luzonite-type Ga3InN4 by PBE+D3(BJ) (remark: doubtful: it includes the strain energy of another functional's geometry) -> energy relative to the composition-weighted average of GaN and InN in their F-43m forms 39.50 meV per atom